Calculated properties

## NaAu3ZrTe4 (space group P-42m), -3.6% biaxial strain in the (100) plane, other dimensions held
DFT (LDA) results
calculated smallest direct gap: 0.845 eV

## CI3F (space group Pnma), at 4.5 GPa
rVV10 results
mean atomic volume: 25.7 Å³ per atom